{"compound": "sinoite (disilicon dinitride oxide)", "system": "point defect B_Si, N↑ − N↓ equivalent to 2 μB at q = +1 and 1 μB at q = 0", "method": "r²SCAN", "remark": "one charge would lose its carrier to a band; such energies were too low in their lab check", "vertical optical emission energy, conduction band to defect, charge +1 before capture [eV]": 5.27, "vertical optical transition energy for hole ionization at q = +1 [eV]": 0.36}
{"compound": "Ge(100)-(2×1), with one H on each dimer atom", "system": "reaction Ge-H* + AlCl3 → Ge-AlCl2* + HCl (ligand exchange on a hydrogen-ended surface), 1.28 nm² cell", "method": "transition-state theory on r2SCAN+rVV10", "remark": "not checked against measurements; a higher saddle may lie on the way; other bonds change too; the products lie above the transition state", "lg(r/s⁻¹) per free surface site, gas → TS, 1 Torr, 100 °C": -4.6, "lg(r/s⁻¹) per free surface site, gas → TS, 1 Torr, 200 °C": -3.3, "lg(r/s⁻¹) per free surface site, gas → TS, 1 Torr, 300 °C": -2.3, "lg(r/s⁻¹) per free surface site, gas → TS, 1 Torr, 400 °C": -1.6, "log10 k_ads→TS (k in s⁻¹) at 100 °C": -4.2, "log10 k_ads→TS (k in s⁻¹) at 200 °C": -0.5}
{"compound": "adsorbate-free Ru(0001)", "system": "band of the C-H stretch of CH bonded to two C and O (one mode per cell) at the reacting site after the step AlMe2(OiPr) → AlMe(OiPr)* + Me*, in-plane cell area of 1.0 nm²", "method": "rev-vdW-DF2", "remark": "the product may have lower forms", "average bond length for the stretching mode [Å]": 1.115}
{"compound": "adsorbate-free Ni(111)", "system": "O atom (in C5MoO5; bonded to C and Mo) of reacted Mo(CO)6 (split into C5MoO5 (on Ni) and CO (on Ni)), θ = 1.20 nm⁻²", "method": "r2SCAN+rVV10", "remark": "other products may be lower", "oxygen–carbon bond length [Å]": 1.22, "oxygen–molybdenum bond length [Å]": 2.29, "z − z(top heavy atom of the adsorbate-free surface) [Å]": 2.5}
{"compound": "Ga dangling bond back-bonded to three As atoms near the Al2O3/In0.5Ga0.5As(110) interface", "system": "1.2 Å into the In0.5Ga0.5As from interface 1, the upper (110) face of In0.5Ga0.5As against Al2O3, total charge 0, reaction: Ga-H + H2O → Ga-OH + H2", "method": "HISS + transition-state theory with a kT/h prefactor", "remark": "one path at one site in one model; the products have a lower arrangement; not checked against measurements", "log10(k_rev/s⁻¹) with zero-point energy correction at 125 °C": 1.6, "log10(k_rev/s⁻¹) with zero-point energy correction at 400 °C": 6.4}
{"compound": "a 2-atom Ti cluster on bare cubic TaN(100), distorted", "system": "lowest form found, unreacted with the surface", "method": "PBEsol", "remark": "the same calculation in r2SCAN+rVV10 missed its lab check; the intact adatom is only metastable; rests on an intact structure that is metastable against reacting with the surface; a soft, vacancy-free slab, unlike the real crystal", "cluster binding energy per atom vs. separated adatoms on the surface (positive = bound) [eV]": 0.63, "single-atom removal energy, referenced to an isolated adatom on the surface [eV]": 1.25}
{"compound": "amorphous oxide of In and Ga in the atomic ratio 2:1", "system": "In atom (bonded to 5 O at 2.04 to 2.23 Å), quenched structure 8, no defects", "method": "HSE06 on r2SCAN geometries", "remark": "such values missed their lab check, which had only other elements; a learned potential made the glass", "indium-115 quadrupolar coupling C_Q [MHz]": 315}
{"compound": "reaction Al(N(CH3)2)* → Al* + N(CH3)2* on Al/Rh-terminated RhAl(110) precovered with 15.8 Al per nm²", "system": "in-plane cell area 1.01 nm²", "method": "r2SCAN+rVV10//rev-vdW-DF2", "remark": "the same calculation in rev-vdW-DF2 missed its lab check on clean surfaces' barriers; the surface itself rearranges", "intrinsic activation energy of the surface step, from the adsorbed reactant [eV]": 0.65, "ETS − E(separately adsorbed products) [eV]": 0.13, "transition-state energy relative to that on the clean surface, both referenced to the gas phase [eV]": 0.78}
{"compound": "Si dangling bond (backed by two Si and one O) with Al in place of the Si near the interface of SiO2 on Si0.75Ge0.25(001) strained to Si", "system": "distance from interface 2 into the Si0.75Ge0.25: 0.8 Å", "method": "HISS", "remark": "one site in one model; a hybrid's energy for a metal is a doubtful reference; not checked against measurements", "passivation reaction energy (negative if exothermic) exchanging atoms with fcc Al and Si (Fermi level at mid-gap of Si0.75Ge0.25) [eV]": -1.31}
{"compound": "borosilicate glass with four B to 15 Si (modelled as Si30B8O72)", "system": "one HF molecule", "method": "transition-state theory on r2SCAN+rVV10", "remark": "not checked against measurements; the glass is a bond-switching model; uncertain by an order of magnitude or more; a real film may be far more permeable; in some cells one of the path's saddles is unconfirmed, so the barrier may be too low", "log10 permeability in mol/(m s Pa) at 200 °C (dilute-gas limit, median of 5 cells)": -15.5, "log10 permeability in mol/(m s Pa) at 400 °C (dilute-gas limit, median of 5 cells)": -15.3, "log10 permeability in mol/(m s Pa) at 900 °C (dilute-gas limit, median of 5 cells)": -15.1}
{"compound": "amorphous oxide of Ga and Zn in the atomic ratio 1:2", "system": "Ga atom (bonded to 4 O at 1.83 to 1.89 Å) (the higher in coupling of 2 such), quenched structure 5, no defects", "method": "r²SCAN", "remark": "such values missed their lab check; a learned potential made the glass", "⁷¹Ga quadrupole coupling constant (C_Q) [MHz]": 14.1, "quadrupolar asymmetry parameter ηQ": 0.61}
{"compound": "CuAu-type GaInAs2", "system": "point defect S_i, alloy with ordered site occupancies, in the most stable geometry found along its diffusion pathway", "method": "r²SCAN", "remark": "a rival form or path lies close; not checked against measurements", "relaxation volume of the defect with charge 0 [Å3]": 21.9}
{"compound": "a-Al2O3 on a-InGa3Zn2O8", "system": "O atom (bonded to 2 Al at 1.74 to 1.82 Å and 1 Ga at 1.83 Å; 4.8 Å from the defect's centre; 0.2 Å into the amorphous Al2O3 from the interface) at an O vacancy (charge 0; 0.2 Å into the amorphous InGa3Zn2O8 from the interface) in a stack", "method": "PBEsol ΔSCF on HSE06 geometries", "remark": "atoms' shifts narrowly missed their lab check; one small model of the interface", "O 1s chemical shift from the average binding energy in the bulk-like region of the amorphous Al2O3 in the absence of the defect [eV]": -0.04, "initial-state component of the O 1s binding-energy shift, referenced to the average peak position inside the pristine a-Al2O3 [eV]": 0.19, "core-hole screening part of the oxygen 1s XPS peak shift from the mean position inside the defect-free amorphous Al2O3 layer [eV]": -0.23}
{"compound": "interstitial hydrogen in amorphous indium tungsten oxide (In:W = 5:1)", "system": "165-atom supercell, sample 5", "method": "r²SCAN", "remark": "a learned potential made the glass; not checked against measurements", "mean energy over all O sites relative to the most stable form found, charge +1 [eV]": 0.62, "energy standard deviation across all O sites, charge +1 [eV]": 0.33}
{"compound": "amorphous oxide of In and Ga in the atomic ratio 3:1", "system": "O atom (bonded to 2 In and 2 Ga; 2.84 Å from the defect) at interstitial H (charge -1; as H on metal; nearest metals Ga at 1.6 Å, In at 2.3 Å, In at 3.0 Å, Ga at 3.4 Å and In at 3.5 Å)", "method": "r²SCAN", "remark": "such values missed their lab check; a learned potential made the glass; usually not the lowest form at this charge; includes a lasting rearrangement of the glass", "oxygen-17 quadrupolar coupling C_Q [MHz]": -3.05, "quadrupolar asymmetry parameter ηQ": 0.66}
{"compound": "WSSe (S-W-Se upward) sliding atop WSSe (Se-W-S upward) from AbA BcB to AbA CaC stacking", "system": "P = 1 GPa along the layer normal, ABC notation starting at the bottom, uppercase for anion sites", "method": "rev-vdW-DF2", "remark": "not checked against measurements", "fixed lattice constant (a = a_monolayer) [Å]": 3.234, "change in the electrostatic potential step (top vacuum minus bottom vacuum) [mV]": 179.6, "switchable P_2D (half the absolute change in vertical dipole per area) [pC/m]": 0.795, "C11 (2D, monolayer) [N/m]": 137.3, "C12 (2D, monolayer) [N/m]": 26.4}
{"compound": "CoCp(CO)2 adsorbed on a free monolayer of MoS2, with one top S in 16 missing", "system": "coverage 0.72 per nm², intact", "method": "r2SCAN+rVV10", "remark": "not checked against measurements; at best metastable, as a reacted form is lower in r2SCAN+rVV10", "ΔE_ads (negative means binding) [eV]": -0.60}
{"compound": "Mo/Si-terminated tetragonal MoSi2(110) surface with subsurface interstitial F", "system": "fluorine overlayer of 9.3 atoms/nm² (5 per cell), most loosely bound atom at its most stable interstitial site 2.15–4.3 Å deep, others left adsorbed", "method": "BEEF-vdW on rescaled rev-vdW-DF2 geometries", "remark": "the same calculation in rev-vdW-DF2 missed its lab check on pure metals; metastable, as a structure with a displaced host atom lies lower; reference state: metastable, as a structure with a displaced host atom lies lower", "energy relative to the F adatom [eV]": 4.78}
{"compound": "clean W(110) + 7.1 Cl/nm²", "system": "recoil ejection of W from the surface, kick along the outward normal to the W atom, which has 10 W-W and 2 W-Cl bonds to the surface and lies 1.93 Å below the highest atom, 0.85 nm² cell at 0 K, one trajectory after a recoil of 13.18 eV, the departing fragment being the kicked atoms with any ligands that hung on them, less any that have broken away", "method": "r2SCAN molecular dynamics", "magnetic moment within the departing fragment's atomic spheres at 15.07 fs [μ_B]": 0.00, "magnetic moment within the departing fragment's atomic spheres at 31.36 fs [μ_B]": 0.98, "magnetic moment within the departing fragment's atomic spheres at 47.26 fs [μ_B]": 2.23, "magnetic moment within the departing fragment's atomic spheres at 69.23 fs [μ_B]": 3.31, "magnetic moment within the departing fragment's atomic spheres at 95 fs [μ_B]": 3.84, "magnetic moment within the departing fragment's atomic spheres at 121.79 fs [μ_B]": 4.06}
{"compound": "added Ta atom in a-SiO2", "system": "charge state +1, averaged over the lowest-energy site in each cell", "method": "r²SCAN", "remark": "this method missed its lab check; a learned potential made the glass", "first-neighbour distance of the Ta atom [Å]": 1.87}
{"compound": "GaN(0001) covered with ¾ Cl per top-layer Ga", "system": "one impact of a neutral 25 eV Kr atom, incident along the surface normal, on a trajectory passing 1.42 Å from the Cl atom 1.8 Å above the top and 0.16 Å from the Ga atom 0.1 Å below the top, substrate at 0 K", "method": "r2SCAN molecular dynamics", "remark": "one trajectory, not a mean", "kinetic energy of the remaining atoms at the end of the simulation (392 fs) [eV]": 7.59, "potential-energy increase ΔEp in the final frame, at 392 fs [eV]": 8.11, "final energy loss to the surrounding solid through damping after 392 fs [eV]": 5.84}
{"compound": "rutile tin dioxide", "system": "Nb_Sn-Zn_Sn associate, most favourable atomic arrangement for each defect charge", "method": "r²SCAN", "remark": "not checked against measurements", "lowest eigenvalue of the elastic dipole tensor in charge state -1, with the Fermi level at the VBM (positive for lattice expansion) [eV]": -3.1, "P2 (principal elastic dipole components ordered P1 ≤ P2 ≤ P3, positive = expansive), q = -1, EF = E_VBM [eV]": -2.1, "most positive principal value of the elastic dipole tensor for charge state -1, Fermi level pinned at the VBM (positive for an expansive defect) [eV]": 2.1}
{"compound": "(0001)-oriented wurtzite Al0.67Sc0.33N between shorted (111)-oriented platinum electrodes", "system": "8 cation planes thick, ordered alloy with zigzag chains of the rarer cation, fcc Pt strained to fit the film, abrupt single-domain model, with Hf in place of all the outermost cations at its top interface, polarized toward the top interface", "method": "r2SCAN+rVV10", "remark": "the same calculation in HSE06 missed its lab check", "conduction-band offset from the electrode Fermi level (P away from the interface) [eV]": 1.59, "electron SBH at the interface on the head side of the polarization vector [eV]": 1.00, "hole injection barrier at the electrode from which the polarization points away [eV]": 1.45, "hole Schottky barrier height with polarization pointing toward the interface [eV]": 2.03}
{"compound": "amorphous oxide of Ga and Zn in the atomic ratio 5:1", "system": "O atom (neighbours Ga at 1.81 Å (which has 4 O), Ga at 1.90 Å (3 O), Zn at 1.96 Å (4 O); 3.1 Å from the defect) at an O vacancy (charge 0; the missing O was bonded to 3 Ga; nearest metals Ga at 1.5 Å, Ga at 1.5 Å, Ga at 2.4 Å, Ga at 2.9 Å and Ga at 3.3 Å), smeared by 1 eV, energy axis anchored to the peak position measured for ZnO", "method": "LAK with a full core hole on r2SCAN geometries", "remark": "not checked against measurements; a learned potential made the glass", "absolute height of the 1st of 3 peaks in the oxygen K-edge absorption spectrum [Mb]": 1.03, "absolute height of the 2nd of 3 peaks in the oxygen K-edge absorption spectrum [Mb]": 0.86, "σ_abs at the 3rd of 3 O K-edge peaks [Mb]": 0.36}